DFT results

SiGe (F-43m) with Ga on 1.56% of the Si sites (3.7×10²⁰ cm⁻³), ordered alloy, periodic array of neutral dopants, at the undoped r2SCAN lattice, no spin-orbit coupling
functional: r2SCAN
remark: the same calculation in HSE06 missed its lab check
calculated bandgap shift upon doping, measured between the host-like band edges: -0.041 eV

two-atom system of uncharged N and Sn in free space, b = 0 trajectory on the lowest electronic state found, as a function of relative translational energy
functional: scalar-relativistic r2SCAN
remark: not checked against measurements
minimum approach distance at an energy of 1 eV: 1.503 Å
minimum approach distance at an energy of 3 eV: 1.443 Å
minimum approach distance at an energy of 10 eV: 1.313 Å
minimum approach distance at an energy of 30 eV: 1.132 Å
minimum approach distance at an energy of 100 eV: 0.881 Å
minimum approach distance at an energy of 300 eV: 0.658 Å

Si(100)-(2×1), with one H on each dimer atom, etch step (*Si)2(*SiH)SiH + HCl(g) → (*Si)2SiHCl + *SiH2 (HCl breaking the Si-Si dimer bond), 1.18 nm² cell
functional: HSE06-D3(BJ)//r2SCAN+rVV10
remark: not checked against measurements
reactant adsorption energy before reaction (negative means binding): -0.16 eV
reaction energy with the separated reactants as the zero of energy: -0.93 eV

a-In–Ga–Zn–O with cation ratio In:Ga:Zn = 4:2:3, O atom (bonded to 1 In, 1 Ga and 1 Zn at 1.81 to 2.14 Å), pristine structure from quench run 4
functional: r2SCAN
remark: such values missed their lab check; a learned potential made the glass
¹⁷O quadrupole coupling C_Q (eQV_zz/h): 4.45 MHz
EFG tensor asymmetry: 0.72

wurtzite gallium nitride (P63mc, no. 186), Ni interstitial, charge +1, spin 1/2, about Cs symmetry, nucleus: Ga with 4 N at 1.89 to 2.05 Å and 1 Ni at 2.42 Å, 2.42 Å from the atom with the most spin
functional: HSE06
nuclear quadrupole coupling constant (NQCC) of gallium-69: -26.4 MHz
asymmetry parameter of the electric-field-gradient (EFG) tensor: 0.80
N↑ − N↓ in the atom's Voronoi cell: -0.003 electrons
spin-up minus spin-down s occupation in the atom's PAW sphere: -0.001 electrons
atomic p spin population ρ_p (PAW sphere): -0.002 electrons
N_d↑ − N_d↓ in the atom's PAW sphere: -0.001 electrons

gas-phase dissociative ionization e⁻ + GeMe → Ge⁺ + CH3 + 2 e⁻
functional: CCSD(T)//ωB97X-D3(BJ)
remark: not checked against measurements
thermochemical threshold E_th(0 K): 10.35 eV

magnesium- and silicon-codoped wurtzite AlN, with 8.33% and 8.33% of cation sites occupied, respectively, (0001) film, biaxial strain ε = +2%, one quasi-random cation arrangement in an Al40Mg4Si4N48 cell
functional: r2SCAN
remark: not checked against measurements
basal-plane static dielectric constant at fixed strain: 8.38
clamped static relative permittivity along the c axis: 9.72

InNi2Lu2 (P4/mbm, no. 127), after r2SCAN structural relaxation
functional: PBEsol
ballistic-limit conductance per cross-sectional area, current crossing the (001) plane: 0.508 ×10¹⁵ S/m²
ballistic-limit conductance per cross-sectional area, current crossing the (100) plane: 0.430 ×10¹⁵ S/m²
ballistic-limit conductance per cross-sectional area, current crossing the (110) plane: 0.452 ×10¹⁵ S/m²
ballistic-limit conductance per cross-sectional area, current crossing the (101) plane: 0.533 ×10¹⁵ S/m²
ballistic-limit conductance per cross-sectional area, current crossing the (111) plane: 0.547 ×10¹⁵ S/m²

Si dangling bond (backed by three N) with P in place of the Si near the interface of Si3N4 on the polar faces of GaN, Si3N4/GaN interface #2 (N-polar, (000-1)), 1.0 Å on the amorphous Si3N4 side
functional: HSE06
remark: one site in one model
total spin magnetization in charge state +1: 1 Bohr magnetons
closest-neighbor bond length of the P atom, to N, charge state +1: 1.654 Å
IAO charge of the P atom, charge state +1: 1.39 e
largest Hirshfeld atomic magnetic moment, on P, in charge state +1: 0.50 Bohr magnetons

the gas-phase dissociation 4-NCC6H4NH2 → C6H6N (SMILES Nc1cc[c]cc1) + CN, parent molecule: 4-aminobenzonitrile
functional: CCSD(T)//ωB97X-D3(BJ)
remark: not checked against measurements
BDE at 0 K: 5.86 eV

MoAl5 (R-3c, no. 167), vacancies created by randomly removing Al atoms, concentration 8% on the aluminum sublattice, 6.2 per 100 sites overall, frozen ions, orientationally averaged
functional: r2SCAN + Kubo-Greenwood on PBEsol geometries
remark: not checked against measurements; many defects may have changed form on relaxing
ρ_res: 119 uOhm cm
ratio of residual resistivity ρ_0 to defect content: 19 μΩ cm per % of sites

N dangling bond (backed by two Si) near the interface of nitrided SiO2 on Si0.75Ge0.25(110) strained to Si, 0.3 Å into the amorphous SiO2 from interface 2, total charge 0, reaction: N-H → bare N + H in a nearby bond
functional: HISS
remark: one path at one site in one model; the bonds that change differ from those named; not checked against measurements
E_a (forward): 3.43 eV

a-In–Ga–Zn–O with cation ratio In:Ga:Zn = 2:1:2, Zn atom (neighbours O at 1.90, 2.01 and 2.03 Å; H at 1.57 Å; nearest metal Zn at 2.79 Å; 1.57 Å from the defect) at an O vacancy holding one H (charge -1; as H on metal; the missing O was bonded to 1 In, 1 Ga and 2 Zn; nearest metals Ga at 1.5 Å, In at 1.9 Å, Zn at 2.2 Å, In at 3.0 Å and In at 3.6 Å)
functional: HSE06 ΔSCF on r2SCAN geometries
remark: not checked against measurements; a learned potential made the glass; metals trap two of the electrons, and in HSE06 such forms are almost never as stable as charge +1; without the cell's charged background, about 0.2 eV higher per unit of positive charge
zinc 2p core-level binding energy minus its mean value in the film without defects: 0.18 eV

In2RhLa (Cmcm, no. 63), r2SCAN-relaxed structure, a < c < b
functional: HSE06
ballistic-limit conductance per cross-sectional area, current crossing the (001) plane: 0.403 ×10¹⁵ S/m²
ballistic-limit conductance per cross-sectional area, current crossing the (100) plane: 0.335 ×10¹⁵ S/m²
ballistic-limit conductance per cross-sectional area, current crossing the (010) plane: 0.324 ×10¹⁵ S/m²
ballistic-limit conductance per cross-sectional area, current crossing the (110) plane: 0.344 ×10¹⁵ S/m²
ballistic-limit conductance per cross-sectional area, current crossing the (101) plane: 0.361 ×10¹⁵ S/m²
ballistic-limit conductance per cross-sectional area, current crossing the (011) plane: 0.391 ×10¹⁵ S/m²

decomposition of adsorbed CCCH2CHO to adsorbed CH2CHO and adsorbed C2 on the W(110) surface
functional: RPBE//rev-vdW-DF2
remark: not checked against measurements
reaction energy for separately adsorbed reactants and products: -0.41 eV

gas-phase EI fragmentation WF3Cl3 + e⁻ → [WF2Cl3]⁺ + F + 2e⁻
functional: ωB97M-V//ωB97X-D3(BJ)
remark: not checked against measurements
thermochemical threshold E_th(0 K): 12.74 eV